Computed values

trigonal CoPt2Te6 (space group P-31m, trigonal)
functional: r2SCAN+rVV10
ωp: 3.75 eV
square root of the mean-square Fermi velocity: 8.46 ×10⁵ m/s
figure of merit ρ0λ: 31.5 ×10⁻¹⁶ Ω m²
minimum plasma energy ħω_p: 3.07 eV
ωp,max: 4.05 eV
figure of merit ρλ along the optimal transport axis: 27.3 ×10⁻¹⁶ Ω m²

tetragonal CaLaIr4Ga4 (space group P4/mmm, tetragonal)
functional: r2SCAN
ωp: 3.65 eV
square root of the mean-square Fermi velocity: 4.22 ×10⁵ m/s
figure of merit ρ0λ: 16.8 ×10⁻¹⁶ Ω m²
minimum plasma energy ħω_p: 3.08 eV
ωp,max: 4.59 eV
figure of merit ρλ along the optimal transport axis: 10.4 ×10⁻¹⁶ Ω m²

monoclinic ScPd4Ga (space group C2/m, monoclinic)
functional: r2SCAN
ωp: 4.83 eV
square root of the mean-square Fermi velocity: 6.46 ×10⁵ m/s
figure of merit ρ0λ: 14.2 ×10⁻¹⁶ Ω m²
minimum plasma energy ħω_p: 4.61 eV
ωp,max: 5.18 eV
figure of merit ρλ along the optimal transport axis: 12.5 ×10⁻¹⁶ Ω m²

tetragonal La5Cu4GaAl15 (space group I4mm, tetragonal)
functional: r2SCAN
ωp: 3.16 eV
square root of the mean-square Fermi velocity: 6.10 ×10⁵ m/s
figure of merit ρ0λ: 32.8 ×10⁻¹⁶ Ω m²
minimum plasma energy ħω_p: 1.81 eV
ωp,max: 3.65 eV
figure of merit ρλ along the optimal transport axis: 24.8 ×10⁻¹⁶ Ω m²

tetragonal Zr2Pd2Cu (space group P4/mbm, tetragonal)
functional: r2SCAN
ωp: 3.85 eV
square root of the mean-square Fermi velocity: 3.78 ×10⁵ m/s
figure of merit ρ0λ: 13.3 ×10⁻¹⁶ Ω m²
minimum plasma energy ħω_p: 3.58 eV
ωp,max: 4.33 eV
figure of merit ρλ along the optimal transport axis: 12.0 ×10⁻¹⁶ Ω m²

tetragonal ZrNi2Pt (space group P4/mmm, tetragonal)
functional: r2SCAN
ωp: 2.44 eV
square root of the mean-square Fermi velocity: 2.88 ×10⁵ m/s
figure of merit ρ0λ: 42.6 ×10⁻¹⁶ Ω m²
minimum plasma energy ħω_p: 2.16 eV
ωp,max: 2.57 eV
figure of merit ρλ along the optimal transport axis: 35.1 ×10⁻¹⁶ Ω m²

ScZrAl2 (space group Pmma)
functional: r2SCAN
ωp: 3.57 eV
square root of the mean-square Fermi velocity: 3.94 ×10⁵ m/s
figure of merit ρ0λ: 16.7 ×10⁻¹⁶ Ω m²
minimum plasma energy ħω_p: 3.31 eV
ωp,max: 3.80 eV
figure of merit ρλ along the optimal transport axis: 15.2 ×10⁻¹⁶ Ω m²

Eu2FeVO6 (space group P21/c)
functional: r2SCAN+U
ωp: 0.44 eV
square root of the mean-square Fermi velocity: 0.27 ×10⁵ m/s
figure of merit ρ0λ: 79.0 ×10⁻¹⁶ Ω m²
minimum plasma energy ħω_p: 0.37 eV
ωp,max: 0.48 eV
figure of merit ρλ along the optimal transport axis: 65.8 ×10⁻¹⁶ Ω m²

V2MnRu5 (space group I4/mmm)
functional: r2SCAN
ωp: 5.56 eV
square root of the mean-square Fermi velocity: 3.64 ×10⁵ m/s
figure of merit ρ0λ: 6.58 ×10⁻¹⁶ Ω m²
spin polarization of the current: -3 %

hexagonal Ca6RuGa2 (space group P-62m, hexagonal)
functional: r2SCAN
ωp: 2.44 eV
square root of the mean-square Fermi velocity: 3.29 ×10⁵ m/s
figure of merit ρ0λ: 33.8 ×10⁻¹⁶ Ω m²
minimum plasma energy ħω_p: 1.38 eV
ωp,max: 3.76 eV
figure of merit ρλ along the optimal transport axis: 18.0 ×10⁻¹⁶ Ω m²

hexagonal La3CoIn (space group P6_3/mmc, hexagonal)
functional: r2SCAN
ωp: 2.80 eV
square root of the mean-square Fermi velocity: 3.46 ×10⁵ m/s
figure of merit ρ0λ: 22.9 ×10⁻¹⁶ Ω m²
minimum plasma energy ħω_p: 2.33 eV
ωp,max: 3.57 eV
figure of merit ρλ along the optimal transport axis: 14.8 ×10⁻¹⁶ Ω m²

MnGa2AsO8 (space group Cmmm)
functional: r2SCAN+U
ωp: 1.55 eV
square root of the mean-square Fermi velocity: 1.61 ×10⁵ m/s
figure of merit ρ0λ: 34.8 ×10⁻¹⁶ Ω m²
minimum plasma energy ħω_p: 1.28 eV
ωp,max: 1.98 eV
figure of merit ρλ along the optimal transport axis: 22.2 ×10⁻¹⁶ Ω m²

cubic BaLaB12 (space group Fm-3m, cubic)
functional: r2SCAN
ωp: 4.04 eV
square root of the mean-square Fermi velocity: 9.18 ×10⁵ m/s
figure of merit ρ0λ: 28.0 ×10⁻¹⁶ Ω m²

orthorhombic MgRh2Ir (space group Cmmm, orthorhombic)
functional: r2SCAN
ωp: 6.73 eV
square root of the mean-square Fermi velocity: 5.74 ×10⁵ m/s
figure of merit ρ0λ: 6.81 ×10⁻¹⁶ Ω m²
minimum plasma energy ħω_p: 5.85 eV
ωp,max: 8.07 eV
figure of merit ρλ along the optimal transport axis: 5.02 ×10⁻¹⁶ Ω m²

tetragonal Pt2AuZn2 (space group P4/mbm, tetragonal)
functional: r2SCAN
ωp: 6.64 eV
square root of the mean-square Fermi velocity: 10.1 ×10⁵ m/s
figure of merit ρ0λ: 11.6 ×10⁻¹⁶ Ω m²
minimum plasma energy ħω_p: 6.39 eV
ωp,max: 7.12 eV
figure of merit ρλ along the optimal transport axis: 9.76 ×10⁻¹⁶ Ω m²

La4YS7 (space group Cm)
functional: r2SCAN+rVV10
ωp: 1.94 eV
square root of the mean-square Fermi velocity: 5.13 ×10⁵ m/s
figure of merit ρ0λ: 68.6 ×10⁻¹⁶ Ω m²
minimum plasma energy ħω_p: 0.92 eV
ωp,max: 2.88 eV
figure of merit ρλ along the optimal transport axis: 32.4 ×10⁻¹⁶ Ω m²

orthorhombic Zr3PN6 (space group Cmc2_1, orthorhombic)
functional: r2SCAN
ωp: 2.44 eV
square root of the mean-square Fermi velocity: 4.93 ×10⁵ m/s
figure of merit ρ0λ: 43.7 ×10⁻¹⁶ Ω m²
minimum plasma energy ħω_p: 0.52 eV
ωp,max: 4.17 eV
figure of merit ρλ along the optimal transport axis: 15.6 ×10⁻¹⁶ Ω m²

tetragonal Ti4TaZn5 (space group P4/mmm, tetragonal)
functional: r2SCAN
ωp: 4.57 eV
square root of the mean-square Fermi velocity: 5.05 ×10⁵ m/s
figure of merit ρ0λ: 12.5 ×10⁻¹⁶ Ω m²
minimum plasma energy ħω_p: 2.98 eV
ωp,max: 5.19 eV
figure of merit ρλ along the optimal transport axis: 9.61 ×10⁻¹⁶ Ω m²

orthorhombic Zr2ZnP (space group Amm2, orthorhombic)
functional: r2SCAN
ωp: 3.69 eV
square root of the mean-square Fermi velocity: 3.98 ×10⁵ m/s
figure of merit ρ0λ: 15.6 ×10⁻¹⁶ Ω m²
minimum plasma energy ħω_p: 3.03 eV
ωp,max: 4.53 eV
figure of merit ρλ along the optimal transport axis: 10.5 ×10⁻¹⁶ Ω m²

Sc8C5 (space group C2/m)
functional: r2SCAN
ωp: 1.39 eV
square root of the mean-square Fermi velocity: 1.95 ×10⁵ m/s
figure of merit ρ0λ: 52.4 ×10⁻¹⁶ Ω m²
minimum plasma energy ħω_p: 1.01 eV
ωp,max: 1.70 eV
figure of merit ρλ along the optimal transport axis: 36.6 ×10⁻¹⁶ Ω m²

orthorhombic Ba5Ag2AuO (space group Cmc2_1, orthorhombic)
functional: r2SCAN
ωp: 1.68 eV
square root of the mean-square Fermi velocity: 2.53 ×10⁵ m/s
figure of merit ρ0λ: 47.3 ×10⁻¹⁶ Ω m²
minimum plasma energy ħω_p: 1.32 eV
ωp,max: 1.92 eV
figure of merit ρλ along the optimal transport axis: 39.8 ×10⁻¹⁶ Ω m²

orthorhombic Ni2InTe (space group Pbcm, orthorhombic)
functional: r2SCAN
ωp: 3.95 eV
square root of the mean-square Fermi velocity: 4.08 ×10⁵ m/s
figure of merit ρ0λ: 14.2 ×10⁻¹⁶ Ω m²
minimum plasma energy ħω_p: 3.63 eV
ωp,max: 4.15 eV
figure of merit ρλ along the optimal transport axis: 12.1 ×10⁻¹⁶ Ω m²

tetragonal MgNi4Si2 (space group I4/mcm, tetragonal)
functional: r2SCAN
ωp: 4.13 eV
square root of the mean-square Fermi velocity: 4.29 ×10⁵ m/s
figure of merit ρ0λ: 13.2 ×10⁻¹⁶ Ω m²
minimum plasma energy ħω_p: 3.94 eV
ωp,max: 4.47 eV
figure of merit ρλ along the optimal transport axis: 10.5 ×10⁻¹⁶ Ω m²

Ac2Ni2I (space group P-6m2)
functional: r2SCAN+rVV10
ωp: 2.50 eV
square root of the mean-square Fermi velocity: 2.93 ×10⁵ m/s
figure of merit ρ0λ: 24.3 ×10⁻¹⁶ Ω m²
minimum plasma energy ħω_p: 1.40 eV
ωp,max: 2.90 eV
figure of merit ρλ along the optimal transport axis: 18.7 ×10⁻¹⁶ Ω m²

rhombohedral Ca2Pt3As (space group R-3m, rhombohedral)
functional: r2SCAN
ωp: 5.35 eV
square root of the mean-square Fermi velocity: 7.50 ×10⁵ m/s
figure of merit ρ0λ: 14.0 ×10⁻¹⁶ Ω m²
minimum plasma energy ħω_p: 4.25 eV
ωp,max: 7.05 eV
figure of merit ρλ along the optimal transport axis: 9.08 ×10⁻¹⁶ Ω m²

orthorhombic Zr3Pd2Zn4 (space group Cccm, orthorhombic)
functional: r2SCAN
ωp: 3.65 eV
square root of the mean-square Fermi velocity: 4.12 ×10⁵ m/s
figure of merit ρ0λ: 17.1 ×10⁻¹⁶ Ω m²
minimum plasma energy ħω_p: 2.15 eV
ωp,max: 5.55 eV
figure of merit ρλ along the optimal transport axis: 8.15 ×10⁻¹⁶ Ω m²

triclinic AgAl7 (space group P-1, triclinic)
functional: r2SCAN
ωp: 8.72 eV
square root of the mean-square Fermi velocity: 11.3 ×10⁵ m/s
figure of merit ρ0λ: 7.83 ×10⁻¹⁶ Ω m²
minimum plasma energy ħω_p: 8.64 eV
ωp,max: 8.80 eV
figure of merit ρλ along the optimal transport axis: 7.68 ×10⁻¹⁶ Ω m²

cubic V2WMn (space group F-43m, cubic)
functional: r2SCAN
ωp: 5.22 eV
square root of the mean-square Fermi velocity: 4.99 ×10⁵ m/s
figure of merit ρ0λ: 10.4 ×10⁻¹⁶ Ω m²
spin polarization of the current: -56 %

hexagonal Hf4SbAsP2 (space group P-6m2, hexagonal)
functional: r2SCAN
ωp: 2.59 eV
square root of the mean-square Fermi velocity: 4.94 ×10⁵ m/s
figure of merit ρ0λ: 39.6 ×10⁻¹⁶ Ω m²
minimum plasma energy ħω_p: 1.88 eV
ωp,max: 2.88 eV
figure of merit ρλ along the optimal transport axis: 32.7 ×10⁻¹⁶ Ω m²

tetragonal La2Ni3IrP4 (space group P-4m2, tetragonal)
functional: r2SCAN
ωp: 3.11 eV
square root of the mean-square Fermi velocity: 4.71 ×10⁵ m/s
figure of merit ρ0λ: 26.1 ×10⁻¹⁶ Ω m²
minimum plasma energy ħω_p: 2.72 eV
ωp,max: 3.29 eV
figure of merit ρλ along the optimal transport axis: 22.6 ×10⁻¹⁶ Ω m²

monoclinic TaVSe4 (space group C2/m, monoclinic)
functional: r2SCAN+rVV10
ωp: 1.11 eV
square root of the mean-square Fermi velocity: 2.41 ×10⁵ m/s
figure of merit ρ0λ: 109 ×10⁻¹⁶ Ω m²
minimum plasma energy ħω_p: 0.49 eV
ωp,max: 1.34 eV
figure of merit ρλ along the optimal transport axis: 74.4 ×10⁻¹⁶ Ω m²

tetragonal NdCoSi3 (space group I4mm, tetragonal)
functional: r2SCAN
ωp: 3.92 eV
square root of the mean-square Fermi velocity: 5.31 ×10⁵ m/s
figure of merit ρ0λ: 18.4 ×10⁻¹⁶ Ω m²
minimum plasma energy ħω_p: 3.31 eV
ωp,max: 4.20 eV
figure of merit ρλ along the optimal transport axis: 17.2 ×10⁻¹⁶ Ω m²